Calculations on an O atom (bonded to 2 In, 1 Ga and 1 Zn at 1.95 to 2.15 Å) in amorphous In-Ga-Zn oxide (In:Ga:Zn = 4:1:1) (defect-free, quenched sample 4) with HSE06 on r2SCAN geometries (remark: such values missed their lab check; a learned potential made the glass) yield a ¹⁷O QCC (C_Q) of 2.38 MHz.
Calculations on a surface O atom (bonded to 2 Ti and 4 Sr; 3.3 Å below the surface's top heavy atom; one of 12 alike) of hydroxylated tetragonal SrTiO3(001), SrO-ended, with 3.3 OH that bridge two Sr and 3.3 lattice OH per nm² with r2SCAN on r2SCAN+rVV10 geometries (remark: the real surface's full reconstruction is left out; the surface is metastable, as it has a lower form) yield a net Bader charge of the oxygen atom in the ground state of -1.33 e, a final-state partial charge on O from Bader analysis, including the charge of the core hole of -0.83 e and a spread of the O 1s initial-state shifts across like atoms (highest minus lowest) of 0.14 eV.
With ωB97X-D3(BJ), we obtain for the transition state of the gas-phase ligand exchange Nb(CH3O)5 + Si2H6 → NbH(CH3O)4 + CH3OSiH2SiH3 (singlet path) a breaking Nb–O bond length of 2.13 Å, a breaking-bond Nb-O MBO of 0.40, a breaking Si–H bond length of 1.63 Å, a breaking-bond Si-H MBO of 0.54, an interatomic distance R(Nb-H) of the incipient bond of 1.97 Å and a Mayer bond order of the developing niobium–hydrogen bond of 0.41.
With HSE06 on r2SCAN geometries, we obtain for an In atom (neighbours O at 2.08, 2.12, 2.18 and 2.27 Å; nearest metal Zn at 2.93 Å; 2.02 Å from the defect) with the most spin in its sphere at an O vacancy (charge +1; the missing O was bonded to 1 In and 2 Zn; nearest metals Zn at 1.9 Å, In at 2.0 Å, Zn at 2.9 Å, Zn at 3.3 Å and Zn at 3.4 Å) in In-Zn-O in the amorphous phase (In:Zn at. ratio 1:2) (remark: not checked against measurements; a learned potential made the glass; it may ionize in a larger cell; this method's Ga and In couplings were 30 to 70% too small in two measured radicals; the isotropic part lacks core polarization; this form is never the stable one in HSE06) an a_iso(¹¹⁵In) of 2792 MHz, a smallest-magnitude principal value of the ¹¹⁵In hyperfine tensor of 2730 MHz, a ¹¹⁵In hyperfine coupling tensor principal component (intermediate in magnitude) of 2735 MHz and a largest-magnitude principal value of the ¹¹⁵In hyperfine tensor of 2909 MHz.